With B2GP-PLYP-D3(BJ)//ωB97X-D3(BJ), we obtain for the gas-phase dissociative ionization e⁻ + NHMe → NMe⁺ (rearranged) + H + 2 e⁻ (parent molecule: methylaminyl radical) (remark: not checked against measurements) a reaction threshold energy from thermochemistry at 0 K of 11.12 eV.
With RPBE, we obtain for a 3-atom Mo cluster on TiN(111) capped by 1 ML O occupying the N sites of the following layer (lowest-energy isomer identified, without surface reaction) (remark: the same calculation in r2SCAN+rVV10 missed its lab check; an idealized termination) a per-atom dissociation energy of the supported cluster into isolated adatoms of 0.52 eV, an energy to remove one atom from the cluster as an isolated adatom of 1.30 eV, an excess energy per atom relative to the bulk metal of 2.62 eV and a mean adsorption energy per atom relative to free atoms (positive = exothermic) of 3.03 eV.
With PBEsol ΔSCF on r²SCAN+rVV10 geometries, we obtain for an N atom (in C6H18HfN3OZn; bonded to 2 C and Hf; one of 2 alike) of the adsorbed product of the step Zn-O-H* + Hf(NMe2)4 → Zn-O-Hf(NMe2)3* + HNMe2 (earlier: ZnMe2 binds at O-H and loses Me as CH4, then H2O replaces the grafted group's Me with OH, releasing CH4) on α-cristobalite SiO2(101) with 4.9 single silanols per nm² (coverage 0.61 per nm²) (remark: not checked against measurements; the product may have lower forms) a core-level shift (CLS) of N 1s referenced to the N atom with 2 C and one Hf as nearest neighbors in an isolated Hf(NMe2)4 molecule of 0.66 eV.
Calculations on strontium-doped Hf<sub>0.5</sub>Zr<sub>0.5</sub>O<sub>2</sub> in the polar Pca2_1 phase, Sr on 6.25% of cation sites with compensating V_O on 3.12% of O sites ((111)-oriented film at +2% biaxial strain, single Hf<sub>15</sub>Zr<sub>15</sub>Sr<sub>2</sub>O<sub>62</sub> special quasirandom structure) with r²SCAN+rVV10 yield a mean Sr charge state from Bader partitioning, positive for electron loss of 1.60 e, a mean Hf charge state from Bader partitioning, positive for electron loss of 2.72 e, a mean Zr charge state from Bader partitioning, positive for electron loss of 2.68 e and a mean O charge state from Bader partitioning, positive for electron loss of -1.36 e.
With HSE06 on r²SCAN geometries, we obtain for an O atom (bonded to 1 In and 3 Zn; 3.59 Å from the defect) at an O vacancy holding one H (charge -1; as H on metal; the missing O was bonded to 1 In, 1 Ga and 1 Zn; nearest metals Ga at 2.0 Å, In at 2.1 Å, Zn at 2.4 Å, In at 3.2 Å and Zn at 3.5 Å) in amorphous In-Ga-Zn-O (In:Ga:Zn = 1:1:4) (remark: such values missed their lab check; a learned potential made the glass; it may ionize in a larger cell; metals trap two of the electrons, and in HSE06 such forms are almost never as stable as charge +1) a NQCC C_Q for ¹⁷O of -2.42 MHz.
Calculations on the reaction Al(acac)(CH3)* → Al(acac)* + CH3* on Al/Sc-terminated Al3Sc(111) (acac: acetylacetonate) with RPBE//rev-vdW-DF2 yield a forward activation barrier from the adsorbed reactant of 0.64 eV.
With HSE06 on r²SCAN geometries, we obtain for gold interstitial in amorphous As<sub>2</sub>Se<sub>3</sub> (most stable site in each amorphous cell, cell-averaged) (remark: not checked against measurements; a learned potential made the glass; the guest binds to a flaw of the glass in some cells) an E(+1/−1) - E<sub>VBM</sub> of 0.97 eV.
Calculations on polar orthorhombic (Pca21) HfO2 with Sn on 25% of the cation sites (stress-free, one quasi-random Hf24Sn8O64 cell) with PBEsol (remark: not checked against measurements) yield an average high-frequency dielectric constant ε<sub>∞</sub> of 5.14.
Calculations on a Si vacancy with added H near the interface of SiO2 on Si(001) (model 3) (in the silicon, 3.4 Å away from interface 1) with HISS (remark: one site in one model; one charge is only metastable; includes a wider rearrangement of the stack; the same calculation in HSE06 missed its lab check) yield a trap energy E<sub>T</sub> − E<sub>V</sub> for the -1/-2 transition, referenced to the Si valence band of 1.76 eV.
With rev-vdW-DF2//r²SCAN+rVV10, we obtain for the reaction [C5H14NSi]* + Mo(NMe2)4 → NMe2* + [C5H14NSi]Mo(NMe2)3* (Mo(NMe2)4 = tetrakis(dimethylamido)molybdenum) at a full inhibitor layer of (dimethylamino)trimethylsilane (bound by SiMe3(NMe2) → SiC5H14N* + ½ H2; 2.0 per nm²) on Mo(110) (clean surface) (1.54 nm² surface unit cell) (remark: not checked against measurements; an unconfirmed saddle) an apparent activation energy relative to the separated reactants of 1.48 eV and an E<sub>TS</sub> − E<sub>IS</sub>, with the adsorbed state as initial state (IS) of 2.01 eV.
Calculations on cadmium-doped Hf<sub>0.5</sub>Zr<sub>0.5</sub>O<sub>2</sub> in the polar Pca2_1 phase, Cd on 3.12% of cation sites with compensating V_O on 1.56% of O sites (stress-free cell, one SQS of composition Zr<sub>16</sub>Hf<sub>15</sub>CdO<sub>63</sub>, uniform +P to -P reversal, polar ↔ spacer layers) with r2SCAN (remark: not checked against measurements; another path to the same state is lower) yield an activation barrier for ferroelectric switching of 77.6 meV per formula unit.
Calculations on an N atom (in C8H25N4Sn; bonded to H, 2 C and Sn; donating an H bond to O) of reacted Sn(NMe2)4 (turned into C8H25N4Sn (with H from the slab, on Ga and O)) on non-crystalline InGaZnO<sub>4</sub> carrying 6.9 OH per nm² of surface (surface concentration Γ = 0.86 nm⁻²) with r²SCAN on r²SCAN+rVV10 geometries (remark: one small patch, and a learned potential made the glass; the surface is metastable, as it has a lower form; other products may be lower) yield a ground-state q<sub>Bader</sub>(N) of -1.25 e, a Bader charge on core-ionised N, counting the hole's positive charge of -1.22 e and an extra electrons in the adsorbate's Bader volumes with the core hole relative to the ground state (overestimate of charge transfer) of 0.16.
Calculations on the gas-phase dissociative electron attachment e⁻ + Al(O2CH)2 → Al(O2CH)⁻ (rearranged) + O2CH with B2GP-PLYP-D3(BJ)//ωB97X-D3(BJ) (remark: not checked against measurements) yield a reaction threshold energy from thermochemistry at 0 K of 3.92 eV.
With RPBE on r²SCAN geometries, we obtain for Mo substituted at the Hf position in non-crystalline Hf<sub>41</sub>Si<sub>11</sub>N<sub>48</sub> (sample mean, one value per site) (remark: not checked against measurements; a learned potential made the glass; the electronic state varies in some hops; sites were chosen for an easy hop of the host's atom) a migration barrier into a neighboring Hf vacancy of 1.43 eV.
With r²SCAN+rVV10, we obtain for the etch step (*Si)3Si• + CH3Cl(g) → (*Si)3SiCl + CH3(g) (the dangling bond taking Cl from CH3Cl) on H-Si(111) surface with each top Si atom singly terminated (1.15 nm² supercell) (remark: not checked against measurements) a ΔE<sub>ads</sub> prior to reaction (< 0 when bound) of -0.21 eV, an energy of the separated products relative to the separated reactants of -0.64 eV, a reaction energy from separated reactants to adsorbed products of -0.69 eV and an energy required to desorb the volatile reaction product of 0.04 eV.
With HSE06 on r²SCAN+rVV10 geometries, we obtain for a freestanding HfO<sub>2</sub> membrane with (001) faces and 6 cation layers, derived from the polar oIII polymorph (Pca2_1) (polar axis [001], O → N on the + face and O → F on the − face, 1 each per 26 Å²) (remark: not checked against measurements; rough, as the bare film leaves this phase) an energy change from the bare film (per pair of charges put on the faces, taking up HF and NH3 and giving off H2O, negative if favorable) of 2.722 eV.
Calculations on Cu in solid solution in Ru (#194) with PBEsol on r²SCAN geometries (remark: the same calculation in r2SCAN missed its lab check on differences between solutes) yield an activation energy for vacancy-mediated diffusion at equilibrium, referenced to the most stable site of 4.96 eV.
With r²SCAN on r²SCAN+rVV10 geometries, we obtain for the reaction Si-C + NH3 → Si-NH2 + H-C of one molecule with one Si-C bond in amorphous organosilicate dielectric (SiCOH) with a CH<sub>2</sub> bridge fraction of 0.25 (model composition Si<sub>32</sub>C<sub>16</sub>O<sub>48</sub>H<sub>32</sub>) (single site chosen for a low-energy transition state: bond length 1.86 Å, Si under attack with 2 O and 2 C neighbors, departing C with 2 H and 2 Si neighbors and angles to the bond of 105°, 106° and 126°) (remark: the same calculation in r2SCAN+rVV10 missed its lab check on reaction energies; the glass is a bond-switching model) an overall reaction energy from the free gas molecule and guest-free glass to the product (negative if downhill) of -0.24 eV.
Calculations on Mo replacing Zn in ZnO with DD-RSH-CAM (remark: this charge state isn't settled) yield a nearest-neighbour distance d<sub>NN</sub> of Mo (neighbour: O), charge +4 of 1.73 Å, a Mo dopant offset from the lattice site at q = +4 of 0.02 Å, a nearest-neighbour distance d<sub>NN</sub> of Mo (neighbour: O), charge +3 of 1.77 Å, a Mo dopant offset from the lattice site at q = +3 of 0.28 Å, a nearest-neighbour distance d<sub>NN</sub> of Mo (neighbour: O), charge +2 of 1.90 Å and a Mo dopant offset from the lattice site at q = +2 of 0.15 Å.
With B3LYP-D4/C-PCM, we obtain for the second intermediate in the aqueous cleavage of the Si-O bond of SiF3-OPO(OH)2 (a cluster model of phosphosilicate glass) by acid hydrolysis with H3O⁺ (3 further explicit waters, etchant at 1 mol/L, associative path; at this point: adduct) a Si–O_LG distance (LG: leaving group) of 1.803 Å.
Calculations on a free-standing (100) film of 8 cation layers cut from tetragonal (P42/nmc) ZrO2 (indexed on a 3.6 × 3.6 × 5.2 Å cell, with 1 H2O taken up on each face per 37 Å² cell) with one-shot HSE06 on r²SCAN+rVV10 orbitals and geometries (remark: this method missed its lab check; it may have no barrier to the lower form; sensitive to the arrangement of H; only metastable; the k-mesh can miss a band edge) yield an ionization energy from the bulk VBM averaged over both surfaces of 7.47 eV.
With PBEsol on rescaled r²SCAN geometries, we obtain for an isolated 0.21 nm thick (110) slab of RuAl (#221) (1 ML, T = 300 K, I ∥ [001]) (remark: not checked against measurements) a ballistic conductance per unit width G/W of 3.63 G₀/nm, a ballistic Landauer conductance per cross-sectional area G/A of 1.34 ×10¹⁵ S/m², a ballistic G/A as a fraction of the bulk value of 1.04, a conductivity relative to bulk at the same constant relaxation time of 0.779 and a relative contribution of the majority spin channel to the total ballistic conductance of 32 %.
Calculations on amorphous In<sub>2</sub>O<sub>3</sub> containing an O_i defect (charge -1, with O bonded to In at 2.11 Å, In at 2.21 Å, In at 2.39 Å, In at 2.49 Å) with r2SCAN (remark: a learned potential made the glass) yield a net Bader charge of that oxygen atom of -1.06 e.
Calculations on the gas-phase reaction SiCpMe3 → SiMe3 + Cp with a collision-limit estimate on ωB97M(2)//PBE0-D3(BJ) (remark: not checked against measurements) yield an upper bound on log10(k∞/s⁻¹) at 200 °C of -16.5, an upper bound on log10(k∞/s⁻¹) at 300 °C of -10.2 and an upper bound on log10(k∞/s⁻¹) at 400 °C of -5.8.
With HSE06 on r²SCAN+rVV10 geometries, we obtain for rutile TiO<sub>2</sub>–SnO<sub>2</sub> with (100) superlattice ordering (repeating sequence of 2 then 2 cation planes, unstressed cell) (remark: not checked against measurements) a ΔE relative to 0.5 TiO<sub>2</sub> (rutile) + 0.5 SnO<sub>2</sub> (rutile) of 62.5 meV per formula unit.
Calculations on gaseous PtClF5 with PW6B95-D3(BJ)//ωB97X-D3(BJ) (remark: the singlet is spin-contaminated, so the true gap may be twice this; strong spin-orbit coupling is left out) yield a ΔE<sub>ST</sub> (singlet minus triplet) of 10.3 kJ/mol.
With RPBE//rev-vdW-DF2, we obtain for star-C4 adsorbed on Si-terminated NbSi2(10-12) (star-C4: three bare carbon atoms around a fourth) (remark: the same calculation in rev-vdW-DF2 missed its lab check) a ΔE<sub>f</sub> [CH<sub>4</sub>(g)/H<sub>2</sub>(g) reference] of 7.19 eV.
Calculations on Br on Te's site in alpha-GeTe (R3m) with r²SCAN+rVV10 yield a QTAIM charge of the Br atom with the defect in the +1 charge state of -0.52 e.
Calculations on the elementary step AlH(CH<sub>3</sub>)<sub>2</sub>Cl* → AlH(CH<sub>3</sub>)<sub>2</sub>* + Cl* at the Al/Ni-terminated (110) surface of NiAl with rev-vdW-DF2 (remark: this method puts whole depositions too far uphill) yield a reaction energy for separately adsorbed reactants and products of -0.42 eV.
Calculations on the vacancy–H complex (v<sub>Sn</sub>–H<sub>i</sub>) in α-SnO (charge -1, atom: Sn with 4 O at 2.12 to 2.34 Å, 3.5 Å from the defect) with r²SCAN ΔSCF (remark: such values missed their lab check, which had only other elements) yield a ΔBE(Sn 3d) vs. defect-free bulk of -0.43 eV, an initial-state Sn 3d binding-energy shift with respect to the pristine crystal of -0.43 eV and a screening contribution to the Sn 3d binding-energy shift with respect to the pristine crystal of 0.00 eV.
With r²SCAN ΔSCF, we obtain for the O–O complex (O<sub>N</sub>–O<sub>N</sub>) in AlN (charge -2, atom: O with 3 Al at 1.72 to 1.84 Å, part of the defect) (remark: such values missed their lab check) an O 1s binding energy minus that of oxygen substituting for nitrogen in charge state +1 of -4.62 eV, an O 1s initial-state CLS vs. O_N (q = +1) of -4.61 eV and a final-state contribution to the O 1s core-level shift relative to O on the N site in charge state +1 of -0.01 eV.
With r²SCAN ΔSCF on r²SCAN+rVV10 geometries, we obtain for a surface Si atom (bonded to 4 Ni and Si, and to C of the adsorbate; 0.1 Å above the adsorbate-free surface's top heavy atom; one of 2 alike) beside intact adsorbed pyridine on bare NiSi(010), in the setting Pnma, whose b is the shortest axis (coverage 0.89 per nm²) (remark: its lab check passed, but had no case like this; the thin slab distorts; the surface is metastable, as it has a lower form) a Si 2p3/2 core-electron binding energy (CEBE) from E<sub>F</sub> on a scale anchored to one measured line of 99.41 eV, a Si 2p3/2 CLS relative to the substrate component of -0.16 eV, a Si 2p3/2 core-level shift excluding final-state screening, relative to the same line of the substrate of -0.18 eV and a final-state component of the Si 2p3/2 CLS (referenced to the substrate line) of 0.02 eV.